DFT results

With ωB97M-V/SMD//B3LYP-D4, we obtain for the second transition state in the aqueous cleavage of the Y-O bond of Y(OH)2(H2O)-OSi(OH)3 (a cluster model of a silicate of Y) by F⁻ (3 further explicit waters, etchant at 1 mol/L, a path on which the metal first binds the new group; at this point: Y-O breaks) a Wiberg bond index of the Y–O bond to the leaving group of 0.10, an IAO-derived charge of the yttrium center of 1.42 e and a leaving-oxygen IAO charge of -1.05 e.